First-principles data

formula  space group  case  method  elastic Debye temperature θD [K]
CaOF  C2/m, monoclinic  -  DFT (PBEsol)  519.9
K2PbBr6  I4/m  -  DFT (PBEsol)  107.0
La2ScTe  R-3m, rhombohedral  -  DFT (PBEsol)  181.8
Cu2PbTe3  Imm2  -  DFT (PBEsol)  152.0
TiAg  P4/mmm, tetragonal  -  DFT-LDA  309.4
ScSi  Pnma, orthorhombic  -  DFT (PBEsol)  605.7
NaIn3As2S2  P-4m2  -  DFT (PBEsol)  207.9
La4RhLi3  Pmm2, orthorhombic  -  r2SCAN meta-GGA  132.2
ordered Mg0.5Zn0.5Se  R3m, rhombohedral  -  DFT (PBEsol)  249.2
ScGaGe  Cmcm, orthorhombic  keeping the ScSiGe lattice  r2SCAN meta-GGA  339.7
PdSi  Pm-3m  -  PET-OMat-S (machine-learned potential)  205.2
HgPbSe  P3m1, trigonal  keeping the HgSnSe lattice  DFT (PBEsol)  140.2
AuRhS2  P63/mmc  -  N12  262.9
ordered In0.2Ga0.8As  Cm, monoclinic  -  GFN1-xTB (tight binding)  258.4
Hg2GaAlCl4  Cm, monoclinic  -  DFT (PBEsol)  107.6
Sc2HfIn  P4/mmm, tetragonal  -  r2SCAN meta-GGA  300.0
Y2Pd2O5  P42/m, tetragonal  -  r2SCAN meta-GGA  386.7
TaWNiAl5  Pmm2, orthorhombic  -  HSE06 hybrid DFT  462.1
LuVAsO  Pmma, orthorhombic  -  DFT (PBEsol)  211.6
KScS2  P63/mmc, hexagonal  -  DFT-LDA  423.4
La2Hf2O7  C2/m, monoclinic  -  r2SCAN meta-GGA  256.7
ordered Ba0.75Ca0.25Te  P4/mmm, tetragonal  -  r2SCAN meta-GGA  189.4
Rb2AuCuSe2  C2/m  -  DFT (PBEsol)  122.8
Ag2CdS2  P21/c  -  DFT (PBEsol)  142.4